{"compound": "phosphosilicate glass (PSG) with P:Si = 1:8 (Si₃₂P₄O₇₄ model)", "system": "reaction Si-O + HF → Si-F + H-O of one molecule with one Si-O bond, single typical site: bond length 1.6 Å, Si under attack with 4 O neighbors, departing O with 2 Si neighbors and a bond angle of 156°", "method": "rev-vdW-DF2 on r²SCAN+rVV10 geometries", "remark": "the same calculation in r2SCAN+rVV10 missed its lab check on reaction energies; the glass is a bond-switching model", "ΔEr with respect to the isolated gas molecule and the empty glass host (exothermic if < 0) [eV]": 0.17}
{"compound": "a-TiO₂ (4.1 OH/nm²)", "system": "reaction O-H* + RuCpEt(CO)2 → O-RuEt(CO)2* + CpH (RuCpEt(CO)2 = dicarbonyl(cyclopentadienyl)(ethyl)ruthenium), supercell area of 1.46 nm²", "method": "HSE06-D3(BJ)//r²SCAN+rVV10", "remark": "r2SCAN+rVV10 missed its lab check on barriers; a higher saddle may lie on the way; one patch of a glass that a learned potential made", "Ea from the adsorbed state [eV]": 1.45, "transition-state energy relative to the separated reactants [eV]": 0.27}
{"compound": "wz-Al₀.₇₅Sc₀.₂₅N:Mg,Hf with 4.17% Mg and 4.17% Hf as percentages of all cation sites", "system": "zero pressure, one Al₃₂Sc₁₂Hf₂Mg₂N₄₈ SQS", "method": "LDA", "remark": "the same calculation in HSE06 missed its lab check", "theoretical bandgap energy (counting any defect levels) [eV]": 3.06}
{"compound": "InGaZnO₄ (amorphous, bare surface)", "system": "N atom (bonded to N, and to Zn of the surface) of intact adsorbed N2O, surface coverage 0.86 nm⁻²", "method": "PBEsol ΔSCF on r²SCAN+rVV10 geometries", "remark": "its lab check passed, but had no case like this; one small patch, and a learned potential made the glass; less sure, as electrons probably drifted into a level that the hole pulls down", "N 1s core-electron binding energy (CEBE) from the adsorbate-free substrate's vacuum level on a scale anchored to one measured line [eV]": 407.97}